DFT results

DFT-PBEsol predicts that the Sn_Al defect in Ag2GaAlSe4 [I-4, #82] (1 in every 4 substituted) has a substitution energy of 1.86 eV.
r2SCAN+SOC predicts that Hf4Zr4C4N [C2/m, #12] (remark: doubtful: it includes the strain energy of another functional's geometry) has an energy of formation of -1.05 eV/atom.
HISS gives BeCdSSe [P3m1, #156] a mean electron mass of 0.21 m_e.
DFT-PBEsol gives the (010) LaBiO3 surface [P2_1/c, #14] (6.3 Å slab) a computed smallest direct gap of 2.691 eV.
DFT-r2SCAN predicts that the neutral Sc_Y defect (site 2 of 2) in La2Y3ScTe6 [P-1, #2] (36 atoms per supercell) has a density of states within about 0.4 eV of the Fermi level of 0.706 states/eV per atom.
SevenNet-0 (machine-learned potential) predicts that Cs2AgCuO4 [Amm2, #38] has a lowest optical phonon at the zone centre (negative if imaginary) of 49.78 cm⁻¹.
DFT-r2SCAN predicts that Hf2Ni2AlSb [I-42d] has a mean electron mass of 0.57 m_e.
DFT-r2SCAN predicts that the (010) surface of Ag7Cu3 [Amm2] (6.0 Å film) has a mean distance to the nearest neighbour of 2.647 Å, a distance between the film's outermost nuclei of 4.195 Å and a shortest distance between two atoms of 2.437 Å.
DFT-HSE06 predicts that Sc2InN3 [Cmcm] has a volume of 11.7 Å³/atom.
WC gives TaNb3Co8Ga4 [Pm-3m, #221] (remark: doubtful: it includes the strain energy of another functional's geometry) an energy of formation of -0.36 eV/atom.
DFT-r2SCAN predicts that a (100) slab of TiVAl2 (thickness ≈ 8 Å, indexed as {110} in the underlying tetragonal cell, Tl substituted for the outermost Al) (remark: doubtful) has a density of states within about 0.2 eV of the Fermi level of 0.740 states/eV per atom, a spin polarisation near the Fermi level of -17.05 % and a largest spin moment on one atom of 1.889 μB.
r2SCAN+rVV10 predicts that the neutral Va_W defect (site 2 of 2) in W2MoVSe8 [Pmm2, #25] (24 atoms per supercell) (remark: doubtful: a missing or small moment may come from starting with too little spin, or none) has a density of states within about 0.4 eV of the Fermi level of 0.606 states/eV per atom.